Calculated properties

Tl2Hg2Ba [P42/mnm], r2SCAN-relaxed structure by DFT (PBEsol) => ballistic conductance per unit area across the (001) plane 0.288 ×10¹⁵ S/m², ballistic conductance per unit area across the (100) plane 0.209 ×10¹⁵ S/m², ballistic conductance per unit area across the (110) plane 0.214 ×10¹⁵ S/m², ballistic conductance per unit area across the (101) plane 0.282 ×10¹⁵ S/m², ballistic conductance per unit area across the (111) plane 0.275 ×10¹⁵ S/m²
Hf5CuPb3 [P63/mcm], r2SCAN structure by r2SCAN meta-GGA => ballistic conductance per unit area across the (0001) plane 0.600 ×10¹⁵ S/m², ballistic conductance per unit area across the (10-10) plane 0.243 ×10¹⁵ S/m², ballistic conductance per unit area across the (11-20) plane 0.245 ×10¹⁵ S/m², ballistic conductance per unit area across the (10-11) plane 0.500 ×10¹⁵ S/m²
Sc3PbC [Pm-3m], r2SCAN structure by LAK => ballistic conductance per unit area across the (001) plane 0.401 ×10¹⁵ S/m², ballistic conductance per unit area across the (110) plane 0.364 ×10¹⁵ S/m², ballistic conductance per unit area across the (111) plane 0.363 ×10¹⁵ S/m²
Co2ZrSi2 [I4/mmm] by RPBE (remark: not checked against measurements) => ballistic conductance per unit area across the (001) plane 0.748 ×10¹⁵ S/m², ballistic conductance per unit area across the (100) plane 0.501 ×10¹⁵ S/m², ballistic conductance per unit area across the (110) plane 0.488 ×10¹⁵ S/m², ballistic conductance per unit area across the (101) plane 0.543 ×10¹⁵ S/m², ballistic conductance per unit area across the (111) plane 0.515 ×10¹⁵ S/m², average Sharvin conductance per unit area over all plane orientations 0.594 ×10¹⁵ S/m²
pyrite-type RhTe2, r2SCAN-relaxed structure by LAK => ballistic conductance per unit area across the (001) plane 0.493 ×10¹⁵ S/m², ballistic conductance per unit area across the (110) plane 0.501 ×10¹⁵ S/m², ballistic conductance per unit area across the (111) plane 0.487 ×10¹⁵ S/m²
orthorhombic RuScSi by TASK (remark: not checked against measurements) => ballistic conductance per unit area across the (111) plane 0.605 ×10¹⁵ S/m², average Sharvin conductance per unit area over all plane orientations 0.549 ×10¹⁵ S/m²
NiAl3 [Pnma], r2SCAN-optimized geometry with lattice parameters c < a < b by LAK => ballistic conductance per unit area across the (001) plane 0.475 ×10¹⁵ S/m², ballistic conductance per unit area across the (100) plane 0.426 ×10¹⁵ S/m², ballistic conductance per unit area across the (010) plane 0.537 ×10¹⁵ S/m², ballistic conductance per unit area across the (110) plane 0.492 ×10¹⁵ S/m², ballistic conductance per unit area across the (101) plane 0.458 ×10¹⁵ S/m², ballistic conductance per unit area across the (011) plane 0.488 ×10¹⁵ S/m²
NbRh [Pmma] by r2SCAN meta-GGA (remark: not checked against measurements; the lattice has imaginary phonons at 295 K in one or more functionals) => ballistic conductance per unit area across the (111) plane 1.03 ×10¹⁵ S/m², average Sharvin conductance per unit area over all plane orientations 0.923 ×10¹⁵ S/m²
eta2-AlCu by DFT (PBEsol) (remark: not checked against measurements) => ballistic conductance per unit area across the (001) plane 0.631 ×10¹⁵ S/m², ballistic conductance per unit area across the (100) plane 0.560 ×10¹⁵ S/m², ballistic conductance per unit area across the (010) plane 0.641 ×10¹⁵ S/m², ballistic conductance per unit area across the (110) plane 0.640 ×10¹⁵ S/m², ballistic conductance per unit area across the (101) plane 0.594 ×10¹⁵ S/m², ballistic conductance per unit area across the (011) plane 0.673 ×10¹⁵ S/m²
β-WB [Cmcm], r2SCAN-optimized geometry with lattice parameters c < a < b by LAK => ballistic conductance per unit area across the (001) plane 1.23 ×10¹⁵ S/m², ballistic conductance per unit area across the (100) plane 0.914 ×10¹⁵ S/m², ballistic conductance per unit area across the (010) plane 0.977 ×10¹⁵ S/m², ballistic conductance per unit area across the (110) plane 0.934 ×10¹⁵ S/m², ballistic conductance per unit area across the (101) plane 1.05 ×10¹⁵ S/m², ballistic conductance per unit area across the (011) plane 1.19 ×10¹⁵ S/m²
Nb5B6 [Cmmm], after r2SCAN structural relaxation, unit cell with a < c < b by LAK => ballistic conductance per unit area across the (001) plane 0.567 ×10¹⁵ S/m², ballistic conductance per unit area across the (100) plane 0.622 ×10¹⁵ S/m², ballistic conductance per unit area across the (010) plane 0.575 ×10¹⁵ S/m², ballistic conductance per unit area across the (110) plane 0.623 ×10¹⁵ S/m², ballistic conductance per unit area across the (101) plane 0.583 ×10¹⁵ S/m², ballistic conductance per unit area across the (011) plane 0.566 ×10¹⁵ S/m²
Ru6ScP4 [P-6m2], r2SCAN-relaxed structure by LAK => ballistic conductance per unit area across the (0001) plane 0.609 ×10¹⁵ S/m², ballistic conductance per unit area across the (10-10) plane 0.230 ×10¹⁵ S/m², ballistic conductance per unit area across the (11-20) plane 0.231 ×10¹⁵ S/m², ballistic conductance per unit area across the (10-11) plane 0.528 ×10¹⁵ S/m²
tetragonal Ni2BaAs2, r2SCAN-relaxed structure by HSE06 hybrid DFT => ballistic conductance per unit area across the (001) plane 0.289 ×10¹⁵ S/m², ballistic conductance per unit area across the (100) plane 0.719 ×10¹⁵ S/m², ballistic conductance per unit area across the (110) plane 0.705 ×10¹⁵ S/m², ballistic conductance per unit area across the (101) plane 0.697 ×10¹⁵ S/m², ballistic conductance per unit area across the (111) plane 0.692 ×10¹⁵ S/m²
InPtCa [Pnma], at the r2SCAN equilibrium geometry, lattice constants ordered b < a < c by r2SCAN meta-GGA => ballistic conductance per unit area across the (111) plane 0.508 ×10¹⁵ S/m²
delta-SnAu [P63/mmc] by TASK (remark: not checked against measurements) => ballistic conductance per unit area across the (0001) plane 0.679 ×10¹⁵ S/m², ballistic conductance per unit area across the (10-10) plane 0.700 ×10¹⁵ S/m², ballistic conductance per unit area across the (11-20) plane 0.712 ×10¹⁵ S/m², ballistic conductance per unit area across the (10-11) plane 0.671 ×10¹⁵ S/m², average Sharvin conductance per unit area over all plane orientations 0.676 ×10¹⁵ S/m²
Re3N [P-6m2], r2SCAN-relaxed structure by r2SCAN + SOC => ballistic conductance per unit area across the (0001) plane 0.968 ×10¹⁵ S/m², ballistic conductance per unit area across the (10-10) plane 0.728 ×10¹⁵ S/m², ballistic conductance per unit area across the (11-20) plane 0.738 ×10¹⁵ S/m², ballistic conductance per unit area across the (10-11) plane 0.807 ×10¹⁵ S/m²
A15 Mo3Pt [Pm-3n], r2SCAN structure by r2SCAN meta-GGA (remark: the lattice has imaginary phonons at 295 K in one or more functionals) => ballistic conductance per unit area across the (001) plane 0.730 ×10¹⁵ S/m², ballistic conductance per unit area across the (110) plane 0.799 ×10¹⁵ S/m², ballistic conductance per unit area across the (111) plane 0.839 ×10¹⁵ S/m²
Rh2LaP2 [P4/nmm], r2SCAN-relaxed structure by DFT (PBEsol) => ballistic conductance per unit area across the (001) plane 0.268 ×10¹⁵ S/m², ballistic conductance per unit area across the (100) plane 0.466 ×10¹⁵ S/m², ballistic conductance per unit area across the (110) plane 0.442 ×10¹⁵ S/m², ballistic conductance per unit area across the (101) plane 0.443 ×10¹⁵ S/m², ballistic conductance per unit area across the (111) plane 0.430 ×10¹⁵ S/m²
L12 Al3Sc [Pm-3m] by r2SCAN (VASP) (remark: not checked against measurements) => ballistic conductance per unit area across the (001) plane 0.585 ×10¹⁵ S/m², ballistic conductance per unit area across the (110) plane 0.567 ×10¹⁵ S/m², ballistic conductance per unit area across the (111) plane 0.536 ×10¹⁵ S/m², average Sharvin conductance per unit area over all plane orientations 0.571 ×10¹⁵ S/m²
GaNiZr [P-62m] by r2SCAN + SOC (remark: not checked against measurements; the lattice has imaginary phonons at 295 K in one or more functionals) => ballistic conductance per unit area across the (0001) plane 0.573 ×10¹⁵ S/m², ballistic conductance per unit area across the (10-10) plane 0.0846 ×10¹⁵ S/m², ballistic conductance per unit area across the (11-20) plane 0.0855 ×10¹⁵ S/m², ballistic conductance per unit area across the (10-11) plane 0.495 ×10¹⁵ S/m², average Sharvin conductance per unit area over all plane orientations 0.298 ×10¹⁵ S/m²
CaBe2Ge2-type Ir2LaSi2, r2SCAN-relaxed structure by r2SCAN + SOC => ballistic conductance per unit area across the (001) plane 0.165 ×10¹⁵ S/m², ballistic conductance per unit area across the (100) plane 0.549 ×10¹⁵ S/m², ballistic conductance per unit area across the (110) plane 0.543 ×10¹⁵ S/m², ballistic conductance per unit area across the (101) plane 0.517 ×10¹⁵ S/m², ballistic conductance per unit area across the (111) plane 0.523 ×10¹⁵ S/m²
CuMg4La [P-62m], r2SCAN-relaxed structure by DFT (PBEsol) => ballistic conductance per unit area across the (0001) plane 0.596 ×10¹⁵ S/m², ballistic conductance per unit area across the (10-10) plane 0.249 ×10¹⁵ S/m², ballistic conductance per unit area across the (11-20) plane 0.251 ×10¹⁵ S/m², ballistic conductance per unit area across the (10-11) plane 0.551 ×10¹⁵ S/m²
Cr3Si-type OsMo3, r2SCAN-relaxed structure by LAK => ballistic conductance per unit area across the (001) plane 0.844 ×10¹⁵ S/m², ballistic conductance per unit area across the (110) plane 0.885 ×10¹⁵ S/m², ballistic conductance per unit area across the (111) plane 0.911 ×10¹⁵ S/m²
Sn2ZnY [P4/nmm], r2SCAN-relaxed structure by DFT (PBEsol) => ballistic conductance per unit area across the (001) plane 0.372 ×10¹⁵ S/m², ballistic conductance per unit area across the (100) plane 0.570 ×10¹⁵ S/m², ballistic conductance per unit area across the (110) plane 0.522 ×10¹⁵ S/m², ballistic conductance per unit area across the (101) plane 0.547 ×10¹⁵ S/m², ballistic conductance per unit area across the (111) plane 0.513 ×10¹⁵ S/m²